Computed values

r²SCAN predicts that Sc5CoAl4 [P4/mmm] has a local magnetic moment on Co of 1.47 μ_B.
r²SCAN+U predicts that Ba2CuFe2F14 [C2/c] has a local magnetic moment on Cu of -1.17 μ_B and a local magnetic moment on Fe of 3.64 μ_B.
r²SCAN gives NpAm2O6 [P-3m1] a local magnetic moment on Np of 2.21 μ_B and a local magnetic moment on Am of 5.02 μ_B.
r²SCAN predicts that MoNi12Al3 [P4/mmm] has a local magnetic moment on Mo of -0.03 μ_B.
r²SCAN gives YCo9Al2 [P4/mbm] a local magnetic moment on Y of -0.24 μ_B and a local magnetic moment on Al of -0.06 μ_B.
r²SCAN gives Ti6Co5Pt [Immm] a local magnetic moment on Pt of 0.14 μ_B.
r²SCAN+U gives Rb2NpF8 [I4/mmm] a local magnetic moment on Np of 0.96 μ_B.
r²SCAN gives Nb2CrIr9 [P4/mmm] a local magnetic moment on Nb of 0.04 μ_B and a local magnetic moment on Cr of 2.43 μ_B.
r²SCAN predicts that ZrMo3Fe8 [P3m1] has a local magnetic moment on Zr of -0.32 μ_B.
r²SCAN+U gives Rb2KFeF6 [Fm-3m] a local magnetic moment on Fe of 4.09 μ_B and a local magnetic moment on F of 0.09 μ_B.
r²SCAN+rVV10 predicts that C5H10Cl3MoO2 [P-1] has a local magnetic moment on Mo of 0.36 μ_B.
r²SCAN gives Na3MnCr3Se8 [R-3m] a local magnetic moment on Mn of 3.43 μ_B and a local magnetic moment on Cr of 2.93 μ_B.